Relaxed structures from a DFT study of interstitial Ag at the Zn core of the 30° Shockley partial in ZnS (F-43m)

They can include metastable forms and reference structures, such as a clean host or a free molecule. Learned potentials proposed many of the starting structures, and made any amorphous part.

The defect in the dipole's cell (AgS288Zn288, charge -2, net moment 1 μB), relaxed in r2SCAN:
577
Lattice="20.4859 -18.6917 0.9476 19.2474 18.6917 -1.1336 0 0 15.2456" pbc="T T T"
Zn 23.726 6.656 -0.461
S 10.456 8.918 -0.534
S 23.705 8.978 -0.46
Zn 25.903 9.768 -0.548
S 25.893 12.081 -0.494
S 21.541 5.852 -0.391
Zn 17.107 6.582 -0.368
S 17.1 8.924 -0.391
Zn 12.668 9.685 -0.442
Zn 19.3 9.715 -0.397
S 12.695 12.036 -0.427
S 19.315 12.05 -0.366
Zn 14.908 12.809 -0.368
Zn 21.518 12.85 -0.401
S 21.553 15.181 -0.329
Zn 17.177 15.945 -0.284
Zn 19.576 0.394 -0.11
Zn 12.988 0.327 -0.023
S 21.989 -3.493 0.092
Zn 17.549 -2.724 0.092
Zn 24.187 -2.704 0.108
S 26.528 -6.591 0.247
S 15.381 -3.519 0.169
Zn 28.749 -5.815 0.337
S 28.758 -3.467 0.269
S 13.26 -6.656 0.361
Zn 11.032 -2.733 0.391
Zn 8.855 -5.839 0.553
S 8.836 -3.54 0.641
Zn 30.98 -2.691 0.61
S 35.449 -3.543 0.656
Zn 4.516 -2.702 0.748
S 37.787 -0.406 0.77
Zn 35.611 0.386 0.822
S 4.585 -0.368 0.856
S 31.118 -0.359 0.92
Zn 2.425 0.419 0.925
Zn 9.136 0.308 0.969
S 35.749 2.718 0.996
Zn 4.834 3.526 1.102
Zn 31.41 3.575 1.138
S 9.324 2.677 1.226
S 31.442 5.894 1.187
S 27.225 -0.493 1.328
S 29.223 2.873 1.301
Zn 7.123 6.605 1.262
Zn 27.022 6.702 1.319
S 27.007 9.013 1.35
S 11.561 5.761 1.423
S 24.842 5.893 1.431
Zn 24.812 12.871 1.427
Zn 11.572 3.375 1.467
Zn 24.895 3.569 1.475
S 18.238 5.828 1.543
Zn 13.765 6.549 1.499
Zn 20.433 6.614 1.523
S 13.777 8.905 1.468
S 20.41 8.948 1.506
Zn 15.982 9.689 1.511
Zn 22.609 9.741 1.461
S 16.008 12.033 1.537
S 22.609 12.069 1.497
Zn 18.214 12.825 1.543
S 16.114 2.711 1.604
S 22.725 2.755 1.586
Zn 18.301 3.49 1.621
S 18.263 15.162 1.615
Zn 20.473 15.968 1.586
Zn 22.869 0.43 1.746
S 20.694 -0.384 1.8
Zn 16.304 0.377 1.816
S 14.158 -0.411 1.888
S 23.086 -15.935 2.036
S 18.676 -3.501 2.006
S 25.318 -3.499 2.037
Zn 20.859 -2.71 1.983
Zn 29.199 0.606 1.953
Zn 18.698 -15.171 2.071
S 18.764 -12.838 2.136
S 25.376 -12.819 2.126
Zn 20.967 -12.049 2.109
S 20.986 -9.714 2.127
Zn 23.192 -8.939 2.133
S 23.179 -6.602 2.096
Zn 18.742 -5.828 2.096
Zn 25.385 -5.833 2.136
Zn 14.257 -2.729 2.072
Zn 27.515 -2.684 2.105
Zn 14.395 -12.05 2.222
S 27.625 -9.727 2.205
Zn 16.58 -8.938 2.173
S 16.554 -6.616 2.153
S 14.391 -9.733 2.255
Zn 29.839 -8.962 2.304
S 29.853 -6.6 2.268
Zn 12.157 -5.869 2.274
S 12.121 -3.581 2.261
Zn 9.97 -8.933 2.392
S 9.952 -6.626 2.443
Zn 32.076 -5.86 2.418
S 32.126 -3.517 2.49
S 5.578 -3.502 2.639
Zn 34.353 -2.755 2.565
Zn 7.793 -2.693 2.569
S 34.534 -0.42 2.718
Zn 38.881 0.4 2.687
S 1.323 -0.384 2.821
S 7.832 -0.385 2.753
Zn 5.704 0.413 2.767
Zn 32.368 0.383 2.793
Zn 34.668 3.514 2.912
S 32.483 2.728 3.008
S 5.929 2.753 3.008
Zn 8.2 3.442 3.117
Zn 30.36 6.691 3.108
Zn 28.195 3.723 3.234
S 8.22 5.813 3.174
S 28.142 6.011 3.223
Zn 26.947 0.68 3.292
S 26.044 2.823 3.335
Zn 10.446 6.551 3.311
S 10.457 8.918 3.269
Zn 25.904 9.765 3.275
S 25.894 12.079 3.323
S 12.76 2.67 3.414
S 14.907 5.806 3.414
S 21.552 5.845 3.427
Zn 17.106 6.586 3.442
Zn 23.746 6.63 3.364
S 17.097 8.928 3.419
S 23.712 8.959 3.359
Zn 12.667 9.687 3.365
Zn 19.299 9.717 3.414
S 12.693 12.037 3.379
S 19.312 12.052 3.444
Zn 14.905 12.81 3.443
Zn 21.516 12.85 3.41
S 19.439 2.724 3.536
Zn 14.949 3.457 3.488
Zn 21.622 3.513 3.5
S 21.551 15.182 3.482
Zn 17.174 15.946 3.528
S 10.927 -0.54 3.702
S 17.434 -0.393 3.735
S 23.919 -0.368 3.662
Zn 19.604 0.392 3.706
Zn 12.986 0.329 3.789
Zn 21.995 -15.158 3.946
S 21.969 -3.515 3.91
Zn 17.557 -2.719 3.906
Zn 24.13 -2.696 3.87
S 19.784 -15.954 3.971
S 22.066 -12.818 4.012
Zn 17.674 -12.055 4.05
Zn 24.282 -12.041 4.031
S 24.31 -9.694 4.044
Zn 19.879 -8.941 4.034
S 19.859 -6.611 4.005
Zn 22.058 -5.842 3.998
S 15.387 -3.512 3.982
S 15.481 -12.848 4.114
S 17.683 -9.725 4.074
Zn 26.529 -8.927 4.101
S 26.543 -6.569 4.053
Zn 15.441 -5.829 4.061
Zn 28.753 -5.753 4.147
S 28.77 -3.376 4.073
Zn 13.292 -8.95 4.171
S 13.268 -6.644 4.173
Zn 11.032 -2.731 4.204
S 11.087 -9.691 4.285
Zn 8.855 -5.838 4.368
Zn 31.037 -2.687 4.391
S 8.836 -3.539 4.455
S 35.446 -3.541 4.47
Zn 29.143 0.599 4.452
Zn 4.514 -2.703 4.559
S 37.791 -0.406 4.587
Zn 35.612 0.385 4.644
S 4.582 -0.369 4.667
S 31.296 -0.383 4.699
Zn 2.421 0.418 4.736
Zn 9.133 0.309 4.779
S 35.75 2.719 4.808
Ag 26.065 -0.968 4.949
Zn 4.832 3.524 4.913
Zn 31.439 3.578 4.933
S 9.322 2.677 5.037
S 31.457 5.899 4.994
S 29.259 2.905 5.116
Zn 7.122 6.602 5.072
S 11.559 5.761 5.232
Zn 27.02 6.687 5.154
S 27.005 9.001 5.176
Zn 24.81 12.871 5.24
Zn 11.569 3.375 5.277
Zn 24.936 3.477 5.283
S 24.857 5.829 5.254
Zn 13.762 6.55 5.308
Zn 20.431 6.613 5.33
S 13.774 8.906 5.278
S 20.408 8.947 5.316
Zn 15.979 9.69 5.321
Zn 22.608 9.739 5.269
S 16.005 12.034 5.348
S 22.607 12.067 5.307
S 16.113 2.712 5.413
S 22.74 2.731 5.408
Zn 18.3 3.492 5.427
S 18.236 5.83 5.352
Zn 18.212 12.826 5.354
S 18.262 15.163 5.427
Zn 20.471 15.968 5.397
S 20.7 -0.39 5.64
Zn 16.305 0.378 5.624
Zn 22.87 0.399 5.551
S 14.159 -0.41 5.697
S 23.084 -15.936 5.847
S 18.68 -3.501 5.821
Zn 20.863 -2.714 5.805
Zn 18.698 -15.169 5.883
S 18.768 -12.834 5.949
S 25.375 -12.821 5.937
Zn 20.972 -12.041 5.921
S 20.997 -9.702 5.939
Zn 23.204 -8.917 5.946
S 23.213 -6.571 5.911
Zn 18.744 -5.827 5.908
Zn 25.432 -5.808 5.95
S 25.442 -3.431 5.876
Zn 14.256 -2.729 5.884
Zn 14.405 -12.045 6.031
S 27.624 -9.73 6.014
Zn 16.584 -8.936 5.985
S 16.557 -6.614 5.965
S 14.396 -9.729 6.067
Zn 29.84 -8.97 6.105
S 29.851 -6.608 6.066
Zn 12.156 -5.871 6.086
S 12.121 -3.582 6.074
Zn 27.833 -2.679 6.095
Zn 9.967 -8.939 6.207
Zn 32.075 -5.869 6.23
S 9.951 -6.631 6.258
S 32.124 -3.527 6.306
Zn 34.351 -2.755 6.381
Zn 7.791 -2.693 6.381
S 5.576 -3.502 6.451
S 34.532 -0.42 6.549
S 28.223 -0.331 6.459
Zn 38.88 0.399 6.503
S 1.323 -0.384 6.635
S 7.83 -0.386 6.564
Zn 5.702 0.412 6.578
Zn 32.357 0.39 6.614
Zn 34.677 3.51 6.727
S 32.489 2.722 6.824
S 5.928 2.751 6.819
Zn 8.198 3.44 6.928
Zn 30.338 6.654 6.908
Zn 28.166 3.607 7.02
S 8.218 5.81 6.985
S 28.131 5.919 7.045
Zn 10.445 6.547 7.121
S 10.454 8.914 7.078
Zn 25.899 9.763 7.09
S 25.891 12.077 7.136
S 12.757 2.668 7.223
S 26.022 2.72 7.218
S 14.903 5.807 7.224
S 21.548 5.842 7.235
Zn 23.743 6.623 7.152
S 17.094 8.928 7.229
S 23.71 8.953 7.165
Zn 12.665 9.682 7.178
Zn 19.296 9.717 7.222
S 12.692 12.033 7.193
Zn 21.514 12.85 7.219
S 19.432 2.727 7.344
Zn 14.946 3.457 7.297
Zn 21.617 3.511 7.297
Zn 17.102 6.586 7.25
S 19.31 12.053 7.254
Zn 14.905 12.808 7.256
S 21.549 15.181 7.293
Zn 17.174 15.944 7.342
S 10.924 -0.542 7.511
S 17.425 -0.396 7.547
S 24.063 -0.386 7.486
Zn 19.586 0.397 7.52
Zn 12.983 0.328 7.597
Zn 26.252 0.408 7.556
S 22.018 -3.484 7.715
Zn 17.552 -2.722 7.717
Zn 24.225 -2.725 7.745
S 19.781 -15.956 7.784
Zn 21.992 -15.161 7.757
S 22.063 -12.822 7.824
Zn 24.278 -12.049 7.842
Zn 19.884 -8.933 7.845
S 19.871 -6.6 7.814
Zn 22.07 -5.819 7.807
S 15.384 -3.517 7.794
S 15.481 -12.852 7.927
Zn 17.675 -12.053 7.862
S 17.687 -9.723 7.885
S 24.303 -9.704 7.856
Zn 26.521 -8.95 7.914
S 26.534 -6.597 7.877
Zn 15.435 -5.835 7.872
Zn 13.28 -8.965 7.98
S 13.262 -6.657 7.984
Zn 28.766 -5.883 7.996
S 28.83 -3.544 8.015
Zn 11.03 -2.734 8.015
S 11.076 -9.722 8.097
Zn 8.852 -5.841 8.18
Zn 31.051 -2.765 8.239
S 8.834 -3.542 8.266
S 35.446 -3.542 8.286
Zn 4.513 -2.703 8.37
S 37.789 -0.408 8.406
S 4.581 -0.369 8.479
S 31.286 -0.433 8.536
Zn 2.42 0.417 8.549
Zn 35.611 0.381 8.467
Zn 29.187 0.461 8.481
Zn 9.132 0.307 8.59
S 35.749 2.715 8.627
Zn 4.831 3.521 8.725
Zn 31.419 3.541 8.731
S 9.321 2.675 8.848
S 31.431 5.859 8.803
S 29.239 2.752 8.901
Zn 7.12 6.594 8.885
S 11.558 5.759 9.044
Zn 27.024 6.673 8.954
S 27.005 8.986 8.984
Zn 11.569 3.373 9.088
Zn 24.895 3.53 9.094
S 24.844 5.856 9.063
Zn 13.761 6.548 9.12
Zn 20.426 6.614 9.135
S 13.773 8.905 9.091
S 20.405 8.947 9.124
Zn 15.978 9.689 9.134
Zn 22.604 9.739 9.072
S 22.605 12.067 9.115
Zn 24.808 12.871 9.051
S 16.106 2.712 9.222
S 22.726 2.725 9.211
Zn 18.291 3.494 9.233
S 18.231 5.831 9.161
S 16.005 12.033 9.161
Zn 18.212 12.825 9.166
S 18.262 15.162 9.241
Zn 20.471 15.968 9.209
S 20.724 -0.391 9.423
Zn 16.292 0.378 9.432
Zn 22.9 0.399 9.369
S 14.15 -0.414 9.507
S 18.686 -3.502 9.627
Zn 20.873 -2.72 9.606
S 27.314 -0.405 9.568
S 23.083 -15.938 9.659
Zn 18.699 -15.173 9.698
S 25.373 -12.825 9.749
Zn 20.967 -12.048 9.733
S 23.186 -6.596 9.722
Zn 18.743 -5.83 9.716
S 25.356 -3.496 9.68
Zn 14.252 -2.732 9.694
S 18.763 -12.839 9.762
Zn 14.385 -12.066 9.839
S 20.987 -9.712 9.751
S 27.623 -9.741 9.829
Zn 16.574 -8.944 9.794
Zn 23.193 -8.935 9.759
S 16.554 -6.62 9.774
Zn 25.396 -5.834 9.769
Zn 27.568 -2.715 9.793
S 14.385 -9.747 9.876
Zn 29.846 -9.007 9.935
S 29.872 -6.655 9.915
Zn 12.153 -5.877 9.896
S 12.117 -3.588 9.884
Zn 9.965 -8.947 10.013
S 9.949 -6.64 10.068
Zn 32.086 -5.891 10.055
S 32.143 -3.545 10.152
Zn 34.362 -2.762 10.205
Zn 7.791 -2.694 10.192
S 5.576 -3.502 10.262
Zn 38.879 0.398 10.32
S 1.321 -0.385 10.448
S 7.83 -0.387 10.376
S 34.507 -0.421 10.371
Zn 5.703 0.411 10.389
Zn 32.348 0.414 10.442
Zn 34.675 3.512 10.538
S 32.474 2.733 10.639
S 5.928 2.75 10.63
Zn 8.199 3.437 10.74
Zn 30.334 6.646 10.718
Zn 28.133 3.563 10.797
S 8.219 5.806 10.798
S 28.134 5.879 10.838
Zn 10.448 6.535 10.939
S 10.463 8.899 10.904
Zn 25.899 9.762 10.895
S 25.891 12.075 10.944
S 12.756 2.667 11.036
S 25.976 2.758 11.028
S 14.903 5.805 11.036
S 21.54 5.844 11.041
Zn 23.725 6.642 10.963
S 17.095 8.926 11.04
S 23.704 8.967 10.973
Zn 12.67 9.677 10.996
Zn 19.296 9.716 11.033
S 12.699 12.028 11.019
Zn 21.515 12.85 11.028
S 19.421 2.723 11.148
Zn 14.945 3.456 11.11
Zn 21.6 3.513 11.104
Zn 17.102 6.584 11.063
S 19.312 12.051 11.065
Zn 14.91 12.806 11.072
S 21.552 15.181 11.103
Zn 17.178 15.944 11.157
S 10.923 -0.544 11.323
S 17.421 -0.4 11.346
S 23.961 -0.395 11.317
Zn 19.583 0.393 11.304
Zn 26.094 0.451 11.293
Zn 12.982 0.327 11.41
S 21.997 -3.496 11.529
Zn 17.551 -2.726 11.523
S 19.782 -15.957 11.598
Zn 21.993 -15.162 11.57
S 22.062 -12.823 11.636
S 19.859 -6.607 11.626
Zn 22.057 -5.829 11.62
S 15.382 -3.521 11.602
Zn 24.198 -2.723 11.551
S 15.471 -12.853 11.738
Zn 17.668 -12.056 11.672
Zn 24.278 -12.049 11.654
S 17.679 -9.727 11.696
S 24.303 -9.704 11.668
Zn 19.876 -8.939 11.657
Zn 26.522 -8.946 11.726
S 26.529 -6.594 11.687
Zn 15.433 -5.839 11.682
S 28.762 -3.465 11.721
Zn 13.276 -8.971 11.79
S 13.259 -6.662 11.793
Zn 28.748 -5.827 11.782
Zn 11.029 -2.736 11.826
S 11.072 -9.731 11.905
Zn 8.852 -5.843 11.989
Zn 30.994 -2.766 12.037
S 8.834 -3.544 12.077
S 35.45 -3.544 12.107
Zn 4.514 -2.702 12.181
S 37.777 -0.406 12.219
S 4.585 -0.369 12.291
S 31.189 -0.407 12.328
Zn 35.597 0.384 12.286
Zn 9.133 0.307 12.402
Zn 2.425 0.417 12.359
S 35.743 2.716 12.438
Zn 4.834 3.522 12.536
Zn 31.448 3.577 12.561
S 31.433 5.885 12.62
Zn 29.224 0.613 12.713
S 9.322 2.675 12.661
S 29.234 2.861 12.733
Zn 7.122 6.597 12.696
Zn 27.025 6.666 12.75
S 27.007 8.982 12.784
Zn 11.571 3.371 12.904
Zn 24.861 3.572 12.91
S 11.561 5.756 12.862
S 24.833 5.886 12.869
Zn 13.764 6.545 12.935
Zn 20.425 6.615 12.948
S 13.778 8.901 12.907
S 20.405 8.948 12.936
Zn 15.983 9.686 12.948
Zn 22.601 9.746 12.885
S 22.605 12.073 12.926
Zn 24.808 12.874 12.86
S 16.108 2.709 13.034
S 22.702 2.739 13.019
Zn 18.294 3.49 13.048
S 18.232 5.827 12.973
S 16.012 12.029 12.974
Zn 18.217 12.823 12.978
Zn 20.477 15.967 13.021
S 27.284 -0.403 13.132
S 18.269 15.16 13.051
S 20.664 -0.398 13.231
Zn 16.299 0.375 13.241
Zn 22.815 0.411 13.177
S 14.154 -0.414 13.318
S 18.672 -3.507 13.439
Zn 20.856 -2.723 13.418
S 23.086 -15.937 13.47
Zn 18.696 -15.172 13.509
Zn 20.965 -12.048 13.544
S 23.185 -6.593 13.533
Zn 18.736 -5.833 13.529
S 25.352 -3.478 13.482
Zn 14.253 -2.733 13.504
S 18.76 -12.838 13.571
S 25.375 -12.824 13.559
S 20.986 -9.711 13.561
S 27.624 -9.737 13.639
Zn 16.574 -8.943 13.607
Zn 23.192 -8.933 13.569
S 16.549 -6.621 13.586
Zn 25.394 -5.823 13.578
Zn 27.573 -2.73 13.581
Zn 14.391 -12.054 13.655
S 14.384 -9.739 13.689
Zn 29.842 -8.984 13.738
S 29.859 -6.626 13.7
Zn 12.154 -5.877 13.707
S 12.118 -3.588 13.695
Zn 9.966 -8.947 13.824
S 9.95 -6.639 13.877
Zn 32.074 -5.865 13.863
S 32.108 -3.515 13.953
Zn 34.339 -2.756 14.01
Zn 7.792 -2.693 14.003
S 5.577 -3.5 14.073
Zn 38.887 0.4 14.123
S 7.832 -0.386 14.188
S 34.465 -0.413 14.173
Zn 5.705 0.413 14.201
S 1.326 -0.385 14.257
Zn 32.295 0.412 14.299
S 5.93 2.753 14.443
Zn 34.669 3.514 14.353
S 32.468 2.738 14.458
Zn 30.334 6.661 14.545
Zn 8.201 3.441 14.552
S 8.22 5.812 14.611
Zn 28.125 3.61 14.676
S 28.126 5.921 14.651
Zn 10.446 6.55 14.749
S 12.761 2.667 14.849
S 25.969 2.783 14.797
Zn 26.041 0.477 14.896
Zn 14.951 3.454 14.924
Zn 21.602 3.522 14.928
S 14.908 5.803 14.85
S 19.424 2.725 14.966
S 10.928 -0.541 15.135
S 23.919 -0.384 15.076
S 17.415 -0.399 15.164
S 19.784 -15.956 15.405
Zn 21.995 -15.161 15.379
S 22.063 -12.822 15.445
S 19.858 -6.607 15.437
Zn 22.055 -5.826 15.43
S 15.473 -12.85 15.55
Zn 17.669 -12.055 15.484
Zn 24.28 -12.049 15.464
S 17.68 -9.725 15.507
S 24.304 -9.705 15.477
Zn 19.877 -8.938 15.468
Zn 26.522 -8.942 15.534
Zn 15.434 -5.836 15.495
Zn 13.279 -8.964 15.605
S 11.074 -9.717 15.718
